DFT results

FrRbHgF<sub>4</sub> (I4mm)
functional: r2SCAN
r2SCAN E<sub>g</sub> w/o SOC: 2.49 eV

CsRb<sub>2</sub>Sb<sub>2</sub>Br<sub>9</sub> (P-3m1)
functional: r2SCAN+rVV10
Sb–Br nearest-neighbor distance: 2.66 Å
Rb–Br nearest-neighbor distance: 3.83 Å
Cs–Br nearest-neighbor distance: 3.89 Å

La<sub>8</sub>NiCu<sub>2</sub> (C2/m)
functional: r2SCAN
worst-axis ρ<sub>0λ</sub>: 39.4 ×10⁻¹⁶ Ω m²

NbHPo<sub>2</sub> (R3m)
functional: r2SCAN shifted to the HSE06 gap+SOC
static refractive index n(0): 4.03
electronic dielectric constant: 16.2
index of refraction at 589 nm: 5.41
optical birefringence (λ → ∞): 0.498
birefringence (λ = 589 nm): 1.849
threshold energy for direct absorption of 1 per micrometer: 1.27 eV

C<sub>8</sub>H<sub>13</sub>ClN<sub>2</sub>O<sub>4</sub>Pd (P2<sub>1</sub>/m)
functional: r2SCAN+rVV10
modulus of the chlorine nuclear quadrupole coupling e²Qq/h: 0.422 MHz
frequency of the uppermost Cl NQR line: 0.212 MHz

Ca<sub>5</sub>MgCu (P4/mmm)
functional: r2SCAN
bare conduction-electron plasma energy E<sub>p</sub>: 3.10 eV
minimum principal-axis bare plasma energy ħω_p,min: 2.58 eV
lowest bulk plasmon energy: 9.22 eV
−ε′/ε″ (633 nm): 1.7
total solar absorptance of an opaque surface: 29 %
visible light transmission (VLT) through a 10 nm film: 55 %

LaSc3(BO3)4 (C2/c)
functional: r2SCAN
electron DOS mass m<sub>de</sub>: 30 m_0
effective density of states in the conduction band at 300 K: 4.1e+21 cm^-3
energy difference between the first and second conduction bands: 0.00 eV
hole effective mass m<sub>h</sub>*: 2.7 m_0
m<sub>h</sub>* (DOS): 2.7 m_0
effective density of states at the valence band edge at 300 K: 1.1e+20 cm^-3

C<sub>14</sub>H<sub>18</sub>BrF<sub>2</sub>NO<sub>3</sub> (P2<sub>1</sub>)
functional: r2SCAN+rVV10
effective mass of holes in the a direction: 4.5 m_0
effective mass of holes in the b direction: 15 m_0

Cs3LaPm2S6 (C2/m)
functional: r2SCAN+rVV10
E(VB) − E(VB−1): 0.00 eV

SrPd2Sb2 (P21/m)
functional: r2SCAN
⟨V<sub>Bader</sub>⟩(Sr): 19.6 Å^3
⟨V<sub>Bader</sub>⟩(Pd): 22.5 Å^3
⟨V<sub>Bader</sub>⟩(Sb): 26.4 Å^3

V<sub>2</sub>Ni<sub>5</sub>Ir (Pbam)
functional: r2SCAN
calculated band gap in the presence of spin-orbit coupling: 0.00 eV

Nd2WO6 (P212121)
functional: r2SCAN
compression modulus: 133 GPa